- conversion of [Ge(C2H3O2)(OH)3(H2O)] to [Ge(C2H3O2)(C2H4O2)(OH)3] in water with uptake of C2H4O2 and release of H2O, ligand, in any protonation state: acetate: ωB97M-V/SMD//B3LYP-D4 with 12 explicit outer waters plus a DLPNO-CCSD(T) correction found without them (remark: not checked against measurements, and ωB97M-V/SMD's mean absolute error on binding constants is 1.8 log units) log K_eq at 25 °C -1.8
- conversion of [MoO2(C2O4)(H2O)2] to [MoO2(C2HO4)2(H2O)2] by uptake of one C2H2O4 molecule in water, ligand, in any protonation state: oxalate: ωB97M-V/C-PCM//B3LYP-D4 with no outer waters (remark: not checked against measurements, and ωB97M-V/SMD's mean absolute error on binding constants is 8.1 log units) log K_eq at 25 °C -2.9
- the aqueous equilibrium [WO(C2O4)(OH)2(H2O)] + C2H2O4 ⇌ [WO2(C2HO4)(C2H2O4)(OH)(H2O)], ligand, in any protonation state: oxalate: r2SCAN-D4/SMD//B3LYP-D4 with no outer waters (remark: not checked against measurements, and ωB97M-V/SMD's mean absolute error on binding constants is 8.1 log units) log K_eq at 25 °C -6.8
- ligand substitution [Hf(OH)2(H2O)6]²⁺ + C2H5NO2 ⇄ [Hf(C2H5NO2)(OH)2(H2O)3]²⁺ + 3 H2O in aqueous medium, ligand, in any protonation state: glycinate: ωB97M-V/SMD//B3LYP-D4 with no outer waters (remark: not checked against measurements, and ωB97M-V/SMD's mean absolute error on binding constants is 8.1 log units) log K_eq at 25 °C 8.2, Δ_rG⦵(25 °C) -47.0 kJ mol⁻¹
- the aqueous equilibrium [MoO4]²⁻ + H4SiO4 ⇌ [MoO3(H2SiO4)]²⁻ + H2O, ligand, in any protonation state: silicate: ωB97M-V/SMD//B3LYP-D4 with no outer waters (remark: not checked against measurements, and ωB97M-V/SMD's mean absolute error on binding constants is 8.1 log units) log K_eq at 25 °C -3.0, Δ_rG⦵(25 °C) 17.3 kJ mol⁻¹
- uptake of H⁺ and Cl⁻ ions by the [TaOCl(OH)3(H2O)]⁻ anion in aqueous medium to form [TaCl2(OH)4]⁻ plus H2O: PBE0-D3(BJ)/SMD//B3LYP-D4 with no outer waters and a literature proton hydration energy (remark: not checked against measurements, and ωB97M-V/SMD's mean absolute error on binding constants is 8.1 log units) log K_eq at 25 °C 9.9
- conversion of [Ge(HO2)(OH)3(H2O)] to [Ge(HO2)2(OH)2(H2O)] in water with uptake of H2O2 and release of H2O, ligand, in any protonation state: peroxide: r2SCAN-D4/SMD//B3LYP-D4 with 12 explicit outer waters (remark: not checked against measurements, and ωB97M-V/SMD's mean absolute error on binding constants is 1.8 log units) log K_eq at 25 °C -3.2
- [TaO(OH)3(H2O)2](aq) + C2F3O2⁻(aq) + H⁺(aq) ⇌ [Ta(C2F3O2)(OH)4(H2O)](aq) + H2O, ligand, in any protonation state: trifluoroacetate: ωB97M-V/SMD//B3LYP-D4 with 12 explicit outer waters (remark: not checked against measurements, and ωB97M-V/SMD's mean absolute error on binding constants is 1.8 log units) log K_eq at 25 °C 4.0, Δ_rG⦵(25 °C) -22.6 kJ mol⁻¹
- the aqueous equilibrium [Ge(OH)5]⁻ + H2O2 ⇌ [Ge(HO2)(OH)4]⁻ + H2O, ligand, in any protonation state: peroxide: r2SCAN-D4/SMD//B3LYP-D4 with 12 explicit outer waters (remark: not checked against measurements, and ωB97M-V/SMD's mean absolute error on binding constants is 1.8 log units) log K_eq at 25 °C 2.3
- [TaO(OH)3(H2O)2](aq) + H2NSO3⁻(aq) + H⁺(aq) ⇌ [Ta(H2NSO3)(OH)4(H2O)](aq) + H2O, ligand, in any protonation state: sulfamate: ωB97M-V/SMD//B3LYP-D4 with no outer waters and a literature proton hydration energy (remark: not checked against measurements, and ωB97M-V/SMD's mean absolute error on binding constants is 8.1 log units) log K_eq at 25 °C 2.4, Δ_rG⦵(25 °C) -14.0 kJ mol⁻¹
- the aqueous equilibrium [VO2(H2O)4]⁺ + C2H2O4 ⇌ [VO(C2HO4)(OH)(H2O)2]⁺ + 2 H2O, ligand, in any protonation state: oxalate: ωB97M-V/SMD//B3LYP-D4 with 12 explicit outer waters (remark: not checked against measurements, and ωB97M-V/SMD's mean absolute error on binding constants is 1.8 log units; a species often fell apart among outer waters) log K_eq at 25 °C -2.0, Δ_rG⦵(25 °C) 11.7 kJ mol⁻¹
- the aqueous equilibrium [SiO(OH)3]⁻ + C3H4O4 ⇌ [Si(C3H2O4)(OH)3]⁻ + H2O, ligand, in any protonation state: malonate: PBE0-D3(BJ)/SMD//B3LYP-D4 with 12 explicit outer waters (remark: not checked against measurements, and ωB97M-V/SMD's mean absolute error on binding constants is 1.8 log units) log K_eq at 25 °C 0.9